PBE+D3(BJ) predicts that rhombohedral NaGaSeTe [#160] (constrained to the InGaSeTe lattice) has a density of states within about 0.2 eV of the Fermi energy of 0.970 states/eV per atom and an average Fermi velocity of 2.753 10⁵ m/s.